Fe5Co6Ga in Cmmm, orthorhombic, +1.5% [001]/[010] shear strain by HSEsol => calculated band gap 0.0 eV
L12 VPd3, -0.5% equibiaxial strain in (001) by WC => calculated band gap 0.0 eV
Y2InGaAl3Sb7 in Cm, monoclinic by GW (G0W0@r2SCAN) (remark: doubtful) => calculated band gap 0.3 eV
ZnNi5 in Cmmm, orthorhombic, fixed MgNi5 cell by rVV10 => calculated band gap 0.0 eV
B8 beryllium telluride by HSE => calculated band gap 0.0 eV [lab value: BeTe (F-43m): band gap 2.8 eV]
TiV4Mo in Cmmm, orthorhombic by TM => calculated band gap 0.0 eV
PbSrSbBr in R3m, rhombohedral by HSE => calculated band gap 1.5 eV
In3Al2PSb4 in C2, monoclinic, +3% equibiaxial strain in (001) by GW (G0W0@r2SCAN) => calculated band gap 0.8 eV
FeSn2TaO8 in Immm, orthorhombic by HSEsol (remark: not the ground state) => calculated band gap 3.3 eV
MgMnSe2 in P4/mmm, at 5 GPa by DFT-LDA (remark: not the ground state) => calculated band gap 0.0 eV
MgLa2SiSe6 in R-3, rhombohedral by HSE => calculated band gap 1.3 eV
TiMo4 in I4/m, tetragonal by optPBE-vdW => calculated band gap 0.0 eV
dicobalt phosphide in I4/mmm, tetragonal by r2SCAN+rVV10 => calculated band gap 0.0 eV
SiGe7 in P-4m2, tetragonal by B3PW91 => calculated band gap 1.2 eV
NiPdIn2 in Pmmm, orthorhombic, Pmmm configuration by HSE => calculated band gap 0.0 eV
PtCo2CuAl4 in R-3m, rhombohedral by BLYP => calculated band gap 0.0 eV